| crystal | space group | system | theory | E$_{vac}$ − E$_F$ [eV] |
|---|---|---|---|---|
| L21 InPd$_2$Y | - | (110) surface, outermost layer InPd2Y, subsurface InPd2Y | r2SCAN | 3.61 |
| L21 InHfPd$_2$ | - | (100) surface, outermost layer HfIn, subsurface 2 Pd | r2SCAN | 4.03 |
| HfZr3O | Pm-3m | (100) surface, ending in Zr2O over HfZr | r2SCAN | 2.97 |
| U2RhIn8(001) | #123 | top layer UIn, then 2 In | r2SCAN | 3.36 |
| AgSmSi | P$\bar{6}$2m | (0001) surface, outermost layer Sm$_3$Si, subsurface Ag$_3$Si$_2$ | r2SCAN | 3.42 |
| Mg4RhIrGe2 | P-6m2 | (10-11) surface, ending in Mg over Mg, MgGe and Ir | r2SCAN | 3.38 |
| Au3In | Pmmn | (010) surface, ending in half a plane of AuIn over 2 Au | r2SCAN | 4.66 |
| MgSrSi$_2$ | Pnma | (100) surface, outermost layer Mg (out of SrMg), subsurface Si | r2SCAN | 3.79 |
| Ga$_3$Pd$_2$Y | P6/mmm | (10$\bar{1}$1) surface, outermost layer a half-occupied layer of Pd, subsurface Ga | r2SCAN | 4.51 |
| Bi$_3$Ca$_5$O$_{12}$ | P$\bar{6}$2m | (10$\bar{1}$0) surface, outermost layer O, subsurface O and CaBi | r2SCAN | 5.01 |
| TiNbGaC | P-6m2 | (10-10) surface, ending in Ga (out of Ti2Ga) over 2 Nb (out of Nb2Ga) and 2 C | r2SCAN | 4.18 |
| Hf6PtAl2 | P-62m | (11-20) surface, ending in 2 Hf over PtAl2 | r2SCAN | 3.60 |